PBEsol run on Pd, (111) film, about 13 Å thick, with Au for the outermost Pd finished: D(E) averaged from about 0.2 eV below to about 0.2 eV above EF = 1.345 states/eV per atom
HSE06 run on TaNbSb2 (space group Imm2, #44) finished: calculated band gap = 0.00 eV
PBE run on Zr3Cu2Au2Pb2 (space group Amm2, #38) (remark: doubtful: it includes the strain energy of another functional's geometry) finished: ΔE_mix vs. P-62m Zr3Cu4Pb2 and P-62m Zr3Au4Pb2 = -2.072 meV atom⁻¹
LDA run on Cd2Zn3S3Te2 (space group R3m, #160), Cl incorporated on the Te sublattice (site 2 of 2), 1-in-8 replacement (remark: doubtful: it includes the strain energy of another functional's geometry) finished: energy of substitution = 0.11 eV
PBEsol run on GeSi2 (space group P-1, #2) finished: lattice parameter a = 3.894 Å, cell length b = 5.504 Å, lattice parameter c = 6.738 Å, calculated density = 3.420 g/cm3, mean NN distance = 2.364 Å, mean Ge–neighbor distance (4 nearest neighbors) = 2.411 Å
PBE run on W3MoSi8 (space group Pmmm, #47), Al incorporated on the Si sublattice (next to 5 Si and 5 W), 1-in-16 replacement finished: energy of substitution = 0.12 eV
r2SCAN run on BiSbSeTe2 (space group P1, #1), Ge incorporated on the Bi sublattice (next to 1 Se and 5 Te), 1-in-6 replacement (remark: doubtful: it includes the strain energy of another functional's geometry) finished: energy of substitution = 0.82 eV
HSE06@PBE run on PbBiSbO3S3 (space group P1) finished: calculated band gap = 1.27 eV
TPSS run on TiWTaC3 (space group I4mm, #107), Nb incorporated on the Ta sublattice, 1-in-5 replacement finished: D(E) averaged from about 0.4 eV below to about 0.4 eV above EF = 0.332 states/eV per atom
MACE-MPA-0 (machine-learned potential) run on Sc2MnAlC (space group P4/mmm, #123) finished: atomic volume = 15.4 Å³ per atom
PBEsol run on Hf2TaNbN4 (space group P3m1, #156), neutral Ta-on-Nb antisite defect, calculated in a cell of 32 atoms finished: D(E) averaged from about 0.4 eV below to about 0.4 eV above EF = 0.266 states/eV per atom
HSE06 run on SnC, nanosheet finished: ionization potential (IP) = 4.94 eV
PBE run on Sc5AlN6 (space group C2/m), C substituting for N (next to 6 Sc), 1 in 12 finished: lattice parameter a = 16.39 Å, cell length b = 3.150 Å, lattice parameter c = 5.472 Å, average distance from the dopant site to its 6 nearest neighbors = 2.264 Å, volume change per atom = 0.944 %
PBEsol+D3(BJ) run on LuTlAsCl (space group R3m, #160) finished: hole effective mass (harmonic mean over directions) = 1.022 m_e
r2SCAN run on HfSnO4 (space group Cmmm, #65) finished: formation enthalpy = -2.81 eV atom⁻¹
PBE run on VTaC2 (space group P-6, #174) finished: D(E) averaged from about 0.4 eV below to about 0.4 eV above EF = 0.500 states/eV per atom